DFT results

trigonal HgZnS₂ in P3m1, +1.6% biaxial strain in the (0001) plane, other dimensions held; DFT (LDA) (remark: doubtful); energy relative to the unstrained cell 4.804 meV/atom
hexagonal sodium nitride in P6/mmm, +2.25% shear strain between [0001] and [1-100]; SevenNet-0 (machine-learned potential); energy relative to the unstrained cell 0.482 meV/atom; shear stress 0.330 GPa
monoclinic In₈N₇As in Cm, -1% biaxial strain in the (100) plane; PET-MAD-S 1.6 (machine-learned potential); energy relative to the unstrained cell 2.146 meV/atom; mean in-plane stress, positive in tension -2.115 GPa
ferroelectric LiNbO3 in R3c, +3% biaxial strain in the (0001) plane; DFT (LDA); energy relative to the unstrained cell 11.84 meV/atom; mean in-plane stress, positive in tension 6.328 GPa
Mo2Co2NiSi4 in P3m1, +1.5% biaxial strain in the (0001) plane; PET-MAD-S 1.6 (machine-learned potential); energy relative to the unstrained cell 6.392 meV/atom; mean in-plane stress, positive in tension 4.945 GPa
Ta4C3N in Fmm2, +2.25% shear strain between [100] and [010]; DFT-PBE (remark: doubtful: it includes the strain energy of another functional's geometry); energy relative to the unstrained cell 2.463 meV/atom
Ba2BiTaO6 in R-3, -1.5% biaxial strain in the (10-10) plane; CHGNet 0.3.0 (machine-learned potential); energy relative to the unstrained cell 2.020 meV/atom; mean in-plane stress, positive in tension -1.789 GPa
rhombohedral Hf₂Ti₂NbN₅ in R3m, +1% biaxial strain in the (0001) plane; PET-OMat-S (machine-learned potential); energy relative to the unstrained cell 2.720 meV/atom; mean in-plane stress, positive in tension 3.991 GPa
zinc-blende mercuric selenide, +1.2% biaxial strain in the (111) plane; PET-MAD-S 1.6 (machine-learned potential); energy relative to the unstrained cell 2.105 meV/atom; mean in-plane stress, positive in tension 0.938 GPa
monoclinic Ga₃AlO₆ in Cm, +1.6% biaxial strain in the (001) plane, other dimensions held; PET-OMat-S (machine-learned potential); energy relative to the unstrained cell 6.499 meV/atom; mean in-plane stress, positive in tension 5.846 GPa
tetragonal rutile stannic oxide, +2.25% shear strain between [100] and [001]; rigid-ion Morse (force field); energy relative to the unstrained cell 2.372 meV/atom; shear stress 2.819 GPa
RbPb2PBr2 in P-6m2, +2% biaxial strain in the (0001) plane, other dimensions held; PET-MAD-S 1.6 (machine-learned potential); energy relative to the unstrained cell 5.001 meV/atom; mean in-plane stress, positive in tension 1.191 GPa
zinc-blende ZnS, -1% uniaxial strain along [111]; Stillinger-Weber (force field); energy relative to the unstrained cell 0.418 meV/atom; uniaxial stress, positive in tension -0.554 GPa
Sc2InGaO6 in P-3m1, -0.75% uniaxial strain along [0001]; DFT-PBE; energy relative to the unstrained cell 0.569 meV/atom; uniaxial stress, positive in tension -1.648 GPa
WReS4, sheet, -1% uniaxial strain in its plane, at right angles to a shortest lattice vector; SevenNet-0 (machine-learned potential); energy relative to the unstrained cell 0.590 meV/atom; uniaxial stress, positive in tension -0.669 N/m
hexagonal HfMoN₂ in P-6m2, +1.5% biaxial strain in the (0001) plane, other dimensions held; PET-OMAD-S (machine-learned potential); energy relative to the unstrained cell 9.006 meV/atom; mean in-plane stress, positive in tension 8.884 GPa